Interstitial Nb in NbSi2 [P6222] was studied in RPBE (remark: the same calculation in r2SCAN missed its lab check on diffusion in compounds; a lower path may exist), where its basal-plane migration energy equals 1.02 eV and its activation energy for diffusion in the basal plane (formation + migration), stoichiometric crystal at 300 °C equals 6.68 eV. Within scalar-relativistic Hartree-Fock, an isolated neutral Sc–Ni atom pair (lowest electronic state found, relative to the separated-atom limit) (remark: not checked against measurements) is found to have an energy relative to the separated atoms at R = 1.1 Å of 42.31 eV, an energy relative to the separated atoms at R = 1.2 Å of 27.24 eV, an energy relative to the separated atoms at R = 1.3 Å of 18.22 eV, an energy relative to the separated atoms at R = 1.4 Å of 13.00 eV, an energy relative to the separated atoms at R = 1.5 Å of 9.961 eV and an energy relative to the separated atoms at R = 1.6 Å of 7.867 eV. H out-diffusion at Al-terminated Al3Ta(110) (1.4 × 10¹⁴ H atoms/cm², from the preferred site 2.15–4.3 Å deep to the preferred subsurface site in the top 2.15 Å, tunneling not included) was studied in RPBE + harmonic transition-state theory on rescaled rev-vdW-DF2 geometries and vibrations (remark: not checked against measurements), where its base-10 logarithm of the rate constant in s⁻¹ at 200 °C equals 9.3, its base-10 logarithm of the rate constant in s⁻¹ at 300 °C equals 9.9 and its base-10 logarithm of the rate constant in s⁻¹ at 400 °C equals 10.4. Within r2SCAN on HSE06 geometries, a substitutional Au impurity at the Si site in beta-Si3N4 (defect charge -2, electron spin 1/2, point symmetry ~C1) is found to have a total spin population on the Au atoms of 0.45 electrons, a total spin population on the N atoms of 0.51 electrons and a total spin population on the Si atoms of 0.04 electrons. substitutional S at the Al site of the Σ5 (310)[001] symmetric tilt grain boundary in CsCl-type RhAl (1 solute atom per 0.84 nm²) was studied in DFT-PBEsol (remark: not checked against measurements), where its change in Griffith work of interfacial separation per solute atom (Rice-Wang, negative if embrittling), solute at the energetically preferred site on either fracture surface equals -1.87 eV. Within transition-state theory on r2SCAN+rVV10, the reaction HfCp(NMe2)3 → C11H22HfN3* + H* (by C-H scission; HfCp(NMe2)3 = (cyclopentadienyl)tris(dimethylamido)hafnium) at a full inhibitor layer of acetic acid (bound by AcOH → C2H3O2* + ½ H2; 7.6 per nm²), less one molecule per cell, on clean Ru(0001) (A = 1.57 nm², P = 10 Pa) (remark: not checked against measurements; a product has no bond to the surface, and might desorb; with estimated vibrations) is found to have a log10 of the rate constant of the reverse reaction in s⁻¹ at 250 °C of 8.5. An O atom (bonded to 1 In, 1 Ga and 1 Zn; 2.89 Å from the defect) at interstitial H (charge +1; as a hydroxyl; nearest metals Zn at 2.5 Å, In at 2.5 Å, Ga at 2.5 Å, Zn at 2.6 Å and In at 2.7 Å) in amorphous In-Ga-Zn oxide (In:Ga:Zn = 1:3:2) was studied in LAK on r2SCAN geometries (remark: such values missed their lab check; a learned potential made the glass), where its ¹⁷O QCC (C_Q) equals 5.19 MHz. Within r2SCAN+rVV10, the reaction Mo(CO)6 → Mo(CO)5* + CO at a full inhibitor layer of butyl(dimethylamino)dimethylsilane (bound by SiMe2(nBu)(NMe2) + H* → SiC6H15* + C2H7N; 2.1 per nm²), less one molecule per cell, on non-crystalline SiO2 with 4.1 surface OH groups per square nanometer (1.45 nm² supercell) (remark: one patch of a glass that a learned potential made; the slab has a lower form) is found to have a Mo–O distance of the forming or breaking bond in the activated complex of 2.74 Å and a Mo–C distance of the forming or breaking bond in the activated complex of 2.92 Å.